Computed values

At the r²SCAN level, half-Heusler PtErSb (calculated at 300 K) shows a phononic part of the thermal conductivity of 6.7 W/(m·K), a lattice thermal conductivity without isotope scattering of 6.7 W/(m·K), a phonon thermal conductivity for a grain size of 100 nm of 4.5 W/(m·K), a thermal diffusivity α (lattice only) of 3.9 mm²/s, a ρc_v of 1.73 MJ/(m³ K) and a heat-capacity-weighted anharmonic phonon linewidth as a percentage of frequency of 0.78.
According to r²SCAN, the barium platinum zirconium oxide Ba3Pt2ZrO9 (P6_3/mmc, #194) has a hole Fröhlich coupling constant of 4.36, a hole polaron stabilization energy of 211 meV, a hole effective mass including the polaron correction of 8.5 m_0 and an effective LO phonon energy ħω_LO of 45 meV.
According to r²SCAN, the barium gallium tantalum oxide Ba4GaTaO8 (Cmmm, #65) has a ν of the strongest IR band of 359 cm⁻¹, an intensity of the strongest infrared line of 2915 km/mol, an IR intensity summed over all modes of 12828 km/mol and a maximum polar LO phonon wavenumber of 621 cm⁻¹.
At the r2SCAN+U level, the barium iron ruthenium oxide Ba4FeRuO8 (Cmmm, #65) (remark: without LO-TO splitting) shows a top zone-centre optical mode of 685 cm⁻¹.
According to r²SCAN, CdCuAgSiSe4 (I-4, #82) has a largest longitudinal piezoelectric stress constant of 0.21 C/m², a largest longitudinal piezoelectric charge coefficient of 4.1 pC/N, a max. shear d coefficient of 8.1 pC/N, a hydrostatic charge coefficient dh (absolute value) of 0.0 pC/N, a longitudinal g_max of 41.0 mV m/N and a highest electromechanical coupling constant K² (thickness mode) of 0.5 %.
According to r2SCAN with spin–orbit coupling, electrons in Ba4Hf3S10 (I4/mmm) (remark: The undoped crystal's own electrons and holes change the coefficient by 10 μV/K or more up to 10¹⁸ per cm³ at 900 K, and the second set's often at heavier doping and lower temperature too. Those values hang on the gap, and on giving electrons and holes the same relaxation time. r2SCAN usually makes a gap too narrow. HSE06 gives these bands a gap of 1.43 eV) has a thermopower at 600 K for a doping level of 1e+18 cm⁻³ of -502 uV/K, a thermopower at 600 K for a doping level of 1e+19 cm⁻³ of -305 uV/K and a thermopower at 600 K for a doping level of 1e+20 cm⁻³ of -119 uV/K.
According to r²SCAN, TaCaAsO6 (P-31c, #163) (calculated at 300 K) has a median velocity of phonons carrying heat along the best-conducting direction of 2.2 km/s and a median τ of heat-carrying phonons along the κ_max direction of 9.6 ps.
According to r²SCAN, ScYOSe2 (P4/nmm, #129) (calculated at 300 K) has a third-order force as a percentage of the second-order force for classical thermal displacements of 17, a Γ_4ph as a percentage of Γ_total for heat-carrying phonons of 12 and a coherence contribution to lattice thermal conductivity in percent of 3.
According to r²SCAN, the Ga 2p XPS peak of ordered Ga0.25Al0.75N (Pm, #6) (reference: gallium, in space group 64) has a VBM-referenced binding energy (BE) of 1115.24 eV, a ΔBE of -1.16 eV, a core-level shift in the initial-state approximation of -2.77 eV and a final-state contribution to the core-level shift of 1.60 eV.
According to r2SCAN+U, the indium chromium fluoride InCrF4 (C2/c, #15) (remark: without LO-TO splitting) has a top zone-centre optical mode of 602 cm⁻¹.
According to r2SCAN+rVV10, Ba4TeSe2S (Imma, #74) has a calculated smallest direct gap including spin–orbit coupling (SOC) of 1.93 eV.
At the r2SCAN+rVV10 level, the erbium cobalt bromide Er6CoBr10 (P-1, #2) (calculated at 600 K) shows a frequency below which phonons contribute 50% of κL in 100 nm grains of 25 cm⁻¹ and a frequency below which phonons contribute 90% of κL in 100 nm grains of 74 cm⁻¹.